Computed values

According to r2SCAN+U, Sr3Cr2MoO9 in P-3m1, trigonal has an energy separation to the next valence band of the same spin of 0.04 eV.

At the r2SCAN+U level, MgNiTi2O6 in R3 shows an energy separation to the next valence band of the same spin of 0.01 eV.

According to r2SCAN+U, AgVF5 in C2/c has an energy separation to the next valence band of the same spin of 0.18 eV.

According to r2SCAN, Ba2OsOF6 in Cc, monoclinic has an energy separation to the next valence band of the same spin of 0.01 eV.

At the r2SCAN+U level, LiSrVF6 in P-31c, trigonal shows an energy separation to the next valence band of the same spin of 0.00 eV.

At the r2SCAN+U level, gillespite II (BaFeSi4O10) shows an energy separation to the next valence band of the same spin of 0.00 eV and an absolute VBM↑–VBM↓ separation of 0.52 eV.

According to r2SCAN+U, CsCoScF6 in C2/m, monoclinic has an energy separation to the next valence band of the same spin of 0.09 eV.

According to r2SCAN+U, Fr2TlVF6 in R-3m has an energy separation to the next valence band of the same spin of 0.00 eV and an absolute VBM↑–VBM↓ separation of 2.12 eV.

According to r2SCAN, GdCoH3 in Cmcm, orthorhombic has an energy separation to the next valence band of the same spin of 0.50 eV.

At the r2SCAN+U level, Fe2V3O8 in Cmc21, orthorhombic shows an energy separation to the next valence band of the same spin of 0.02 eV.

At the r2SCAN+rVV10 level, K4La3CeTe8 in R-3m, rhombohedral shows an energy separation to the next valence band of the same spin of 0.80 eV and an absolute VBM↑–VBM↓ separation of 0.77 eV.

At the r2SCAN level, Pr2NpO6 in Pnnm, orthorhombic shows an energy separation to the next valence band of the same spin of 0.00 eV and an absolute VBM↑–VBM↓ separation of 0.73 eV.

According to r2SCAN+U, KCe(SO4)2·H2O in P21/c has an energy separation to the next valence band of the same spin of 0.00 eV and an absolute VBM↑–VBM↓ separation of 2.31 eV.

According to r2SCAN+rVV10, RbTiPo2 in C2/c, monoclinic has an energy separation to the next valence band of the same spin of 0.00 eV.

According to r2SCAN+U, ZnFe(CO3)2 in P-1, triclinic has an energy separation to the next valence band of the same spin of 0.84 eV.

According to r2SCAN+rVV10, K3USn2S6 in C2/m, monoclinic has an energy separation to the next valence band of the same spin of 0.11 eV.

At the r2SCAN+rVV10 level, Rb3PuCl6 in P21/c, monoclinic shows an energy separation to the next valence band of the same spin of 0.00 eV and an absolute VBM↑–VBM↓ separation of 2.65 eV.

At the r2SCAN+U+rVV10 level, Tl2MnBr3F in Immm, orthorhombic shows an energy separation to the next valence band of the same spin of 0.12 eV.

At the r2SCAN+U level, MgV2O4 in I41/a, tetragonal shows an energy separation to the next valence band of the same spin of 0.00 eV.

At the r2SCAN level, AgMnSnS4 in Imma, orthorhombic shows an energy separation to the next valence band of the same spin of 0.27 eV.

At the r2SCAN level, YbPS4 in I41/acd shows an energy separation to the next valence band of the same spin of 0.00 eV.

According to r2SCAN+U+rVV10, K2Mn3Br2Cl6 in R-3m has an energy separation to the next valence band of the same spin of 0.00 eV.

At the r2SCAN level, EuCmV2O8 in I-4m2, tetragonal shows an energy separation to the next valence band of the same spin of 0.00 eV.

According to r2SCAN+U, RbNaMoF6 in P-31c, trigonal has an energy separation to the next valence band of the same spin of 0.00 eV.